bare W(110), ordered monolayer of the thiol C11H25NS (R-SH → RS* + ½ H2, R = 11-aminoundecyl), 4.72 molecules per nm², 1 per cell by BEEF-vdW on rev-vdW-DF2 geometries (remark: this kind of calculation missed its lab check; such changes were mostly too negative) → work function shift relative to the uncoated surface -2.90 eV
pristine Pt(111), ordered monolayer of the phosphonic acid C8H19O3P (R-PO(OH)2 → RPO3H* + ½ H2, R = octyl), 3.75 molecules per nm², 1 per cell by r2SCAN+rVV10 on rev-vdW-DF2 geometries (remark: this kind of calculation missed its lab check; such changes were mostly too negative) → work function shift relative to the uncoated surface -1.76 eV
pristine Al(111), ordered monolayer of the carboxylic acid C5H10O2 (R-COOH → RCOO* + ½ H2, R = butyl), 4.15 molecules per nm², 2 per cell by optB88-vdW on rev-vdW-DF2 geometries (remark: this kind of calculation missed its lab check; such changes were mostly too negative; noisy by about 0.05 eV; a thicker slab binds a little more weakly) → work function shift relative to the uncoated surface -1.59 eV
hydroxylated monoclinic HfO2(-111), with 2.3 terminal OH and 2.3 bridging OH per nm², ordered monolayer of the silanetriol C8H20O3Si (O-H* + R-Si(OH)3 → O-Si(OH)2R* + H2O, R = octyl), 2.29 molecules per nm², 1 per cell by r2SCAN+rVV10 on rev-vdW-DF2 geometries (remark: this kind of calculation missed its lab check; such changes were mostly too negative; the silanes aren't cross-linked; protons moved, so the layer isn't quite the equation's product; includes a rearrangement of the surface) → work function change upon coating (vacuum level shift, no band bending) -1.32 eV
adsorbate-free GaN(10-10), ordered monolayer of the carboxylic acid C7HF5O2 (R-COOH → RCOO* + H*, R = pentafluorophenyl, H* on a surface anion), 4.06 molecules per nm², 2 per cell by BEEF-vdW on rev-vdW-DF2 geometries (remark: this kind of calculation missed its lab check; such changes were mostly too negative) → work function change upon coating (vacuum level shift, no band bending) 0.57 eV
bare Ag(111), ordered monolayer of the carboxylic acid C3H6O2 (R-COOH → RCOO* + ½ H2, R = ethyl), 5.56 molecules per nm², 2 per cell by rev-vdW-DF2 (remark: this kind of calculation missed its lab check; such changes were mostly too negative) → work function shift relative to the uncoated surface -0.27 eV
bare tetragonal SrTiO3(001), TiO2-ended, ordered monolayer of the phosphonic acid C4H11O3P (R-PO(OH)2 → RPO3H* + H*, R = butyl, H* on a surface anion), 4.95 molecules per nm², 3 per cell by BEEF-vdW on rev-vdW-DF2 geometries (remark: this kind of calculation missed its lab check; such changes were mostly too negative; a proton has passed between the heads, so the equation gives their average form) → work function change upon coating (vacuum level shift, no band bending) -0.74 eV
bare β-Ga2O3(010), ordered monolayer of the amine C4H11N (R-NH2 → RNH2*, R = butyl), 1.46 molecules per nm², 1 per cell by r2SCAN+rVV10 on rev-vdW-DF2 geometries (remark: this kind of calculation missed its lab check; such changes were mostly too negative) → work function change upon coating (vacuum level shift, no band bending) -1.16 eV
adsorbate-free AlN(10-10), ordered monolayer of the carboxylic acid C13H26O2 (R-COOH → RCOO* + H*, R = dodecyl, H* on a surface anion), 3.24 molecules per nm², 1 per cell by rev-vdW-DF2 (remark: this kind of calculation missed its lab check; such changes were mostly too negative) → work function change upon coating (vacuum level shift, no band bending) -1.50 eV
pristine Rh(111), ordered monolayer of the carboxylic acid C12H24O2 (R-COOH → RCOO* + ½ H2, R = undecyl), 4.02 molecules per nm², 1 per cell by r2SCAN+rVV10 on rev-vdW-DF2 geometries (remark: this kind of calculation missed its lab check; such changes were mostly too negative) → work function shift relative to the uncoated surface -1.42 eV
pristine Ir(111), ordered monolayer of the carboxylic acid C8H8O2 (R-COOH → RCOO* + ½ H2, R = benzyl), 4.49 molecules per nm², 2 per cell by r2SCAN+rVV10 on rev-vdW-DF2 geometries (remark: this kind of calculation missed its lab check; such changes were mostly too negative) → work function shift relative to the uncoated surface -1.93 eV
pristine Ti(0001), ordered monolayer of the amine C12H27N (R-NH2 → RNH2*, R = dodecyl), 5.39 molecules per nm², 2 per cell by rev-vdW-DF2 (remark: this kind of calculation missed its lab check; r2SCAN+rVV10's magnetism here may be an artefact; such changes were mostly too negative; without spin, though the layer may be magnetic; its size may be too small, as electrons may leak into the layer) → work function shift relative to the uncoated surface -2.92 eV
pristine Ni(111), ordered monolayer of the carboxylic acid C13H23F3O2 (R-COOH → RCOO* + ½ H2, R = 12,12,12-trifluorododecyl), 3.85 molecules per nm², 1 per cell by r2SCAN+rVV10 on rev-vdW-DF2 geometries (remark: this kind of calculation missed its lab check; such changes were mostly too negative) → work function shift relative to the uncoated surface -0.48 eV
bare Ta(110), ordered monolayer of the carboxylic acid C3H6O2 (R-COOH → RCOO* + ½ H2, R = ethyl), 3.72 molecules per nm², 2 per cell by r2SCAN+rVV10 on rev-vdW-DF2 geometries (remark: this kind of calculation missed its lab check; such changes were mostly too negative; a carboxylate has bent over, and binds through its carbon too) → work function shift relative to the uncoated surface -1.55 eV
clean wurtzite ZnO(10-10) slab, ordered monolayer of the alcohol C4H10O (R-OH → RO* + H*, R = butyl, H* on a surface anion), 3.98 molecules per nm², 2 per cell by BEEF-vdW on rev-vdW-DF2 geometries (remark: this kind of calculation missed its lab check; such changes were mostly too negative; protons moved, so the layer isn't quite the equation's product) → work function change upon coating (vacuum level shift, no band bending) -0.92 eV
adsorbate-free RuAl(110), ordered monolayer of the thiol C6H6S (R-SH → RS* + ½ H2, R = phenyl), 3.19 molecules per nm², 2 per cell by rev-vdW-DF2 (remark: this kind of calculation missed its lab check; r2SCAN+rVV10's magnetism here may be an artefact; such changes were mostly too negative; a ring has leant over, and binds through its carbons) → work function shift relative to the uncoated surface -1.27 eV